PET-OMat-S (machine-learned potential) run on Al3Cu2Ru (space group P4/mmm) finished: bulk modulus = 139 GPa
r2SCAN+D3(BJ)-ATM run on Ga3AgBa (space group I4mm), (100) surface, thickness t = 9.0 Å (remark: doubtful) finished: density of states within about 0.2 eV of the Fermi level = 0.574 states/eV per atom
r2SCAN+rVV10 run on Zr2ZnSi (space group C2), Hf substituting for Zr (next to 3 Si and 4 Zn), 1 in 14 finished: density of states within about 0.4 eV of the Fermi level = 0.581 states/eV per atom
HSE run on Ni4PdMn (space group F-43m) finished: largest spin moment on one atom = 4.235 μB
r²SCAN run on BaO3 (space group Aea2), (010) surface, thickness t = 7.1 Å finished: surface energy = 0.4 J/m2
WC run on SrMg2In6 (space group Immm), (100) surface, 4.4 Å film finished: density of states within about 0.2 eV of the Fermi level = 0.314 states/eV per atom
r²SCAN run on Pd3Ca2Sb (space group P6_3/mmc), In at the Sb position (In_Sb), substituted fraction x = 1/6 finished: lattice constant a = 5.645 Å, lattice constant c = 8.748 Å, mean distance from the doped site to its 6 nearest neighbours = 2.731 Å, change in volume per atom = 0.179 %
HSE run on Al5GaAs2Sb4 (space group P3m1), neutral As vacancy (V_As) (site 2 of 2), calculated in a cell of 48 atoms (remark: doubtful) finished: net spin moment of the cell = 0.500 μB, largest spin moment on one atom = 0.039 μB
HSE run on Cr6W7 (space group R-3m), (10-11) surface, thickness t = 4.1 Å (remark: doubtful) finished: work function = 4.5 eV
GGA-PBEsol run on SnGa3Co4 (space group R-3m), Al at the Sn position (Al_Sn), substituted fraction x = 1/4 finished: density of states within about 0.4 eV of the Fermi level = 0.580 states/eV per atom, spin polarisation near the Fermi level = 17.26 %, largest spin moment on one atom = 0.566 μB
HSE run on MgCa5Te4S2 (space group C2/m) (remark: doubtful) finished: mean electron mass = 0.38 m_e
SevenNet-l3i5 (machine-learned potential) run on GaZnZr4C2 (space group P-6m2) finished: elastic constant C44 = 74.07 GPa, Poisson's ratio (Hill average) = 0.285
N12 run on BaCrO4 (space group I41/a), Mo substituting for Cr, 1 in 10 (remark: doubtful: it includes the strain energy of another functional's geometry) finished: substitution energy = -1.3 eV
GGA-PBEsol run on ZnMgCd2Y4As4O4 (space group I-42m) (remark: doubtful) finished: static permittivity = 28
r²SCAN run on Zn3Mg2S3O2 (space group P1) finished: mean electron mass = 0.24 m_e
OFR2 run on Au14CuGe (space group Amm2), neutral Ge-on-Au antisite (site 4 of 7), 32-atom cell, from the pure elements (remark: doubtful: it includes the strain energy of another functional's geometry) finished: defect formation energy = 0.3 eV
GGA-PBEsol run on Mg5Ga4Al4 (space group I4/m), (110) surface, 7.7 Å film (remark: doubtful) finished: density of states within about 0.2 eV of the Fermi level = 0.390 states/eV per atom
HSE run on Sn4Co (space group I4_1/acd), (110) surface, thickness t = 4.3 Å finished: density of states within about 0.2 eV of the Fermi level = 0.326 states/eV per atom
r²SCAN run on SnHgCu2Se2Te2 (space group C2) finished: density of states within about 0.4 eV of the Fermi level = 0.127 states/eV per atom
GGA-PBEsol run on AlGa4Sb5 (space group I-4), (100) surface, thickness t = 4.8 Å finished: ionization energy = 4.5 eV
GGA-PBEsol run on InZr2N (space group Cmcm) finished: elastic Debye temperature = 391.1 K
LAK run on Ga2InSc4N7 (space group I4mm), O at the N position (O_N) (site 5 of 7), 7.14% O substitution finished: theoretical widest gap near the Fermi level = 1.199 eV, theoretical gap between filled and empty levels = 0.000 eV
MS-B86bl run on Al2BAs3 (space group Imm2), (010) surface, thickness t = 11.4 Å finished: electron affinity = 3.8 eV
MN12-L run on CuRbH2 (space group Fd-3m) finished: mean electron mass = 0.25 m_e